First-principles data

PBEsol on r²SCAN+rVV10 geometries run on ferroelectric Pca2_1 Hf0.5Zr0.5O2(111) film sandwiched between Ru(0001) electrodes under short-circuit conditions, 6 cation planes thick, ordered alloy, hcp Ru strained to fit the film, abrupt single-domain model, polarization counted from cubic fluorite, with 1/2 O added for each outermost cation at its top interface, polarized away from the top interface (remark: not checked against measurements) finished: out-of-plane electric field in the film (negative if it opposes the polarization) = -1.5 MV/cm